Calculated properties

Calculations on the (0001) surface of TaIr3 (space group R-3m) (17.8 Å film) with r2SCAN yield a computed band gap of 0.00 eV.

With PBEsol+DMFT, we obtain for rhombohedral trinickel diselenide a computed band gap of 0.00 eV.

Calculations on the (11-20) surface of Be2HgZnTe4 (space group P3m1) (4.2 Å film) with HISS yield a computed band gap of 3.59 eV.

Calculations on the (001) surface of MgCuP (space group P4/nmm) (6.1 Å film) with sX-LDA yield a computed band gap of 0.58 eV.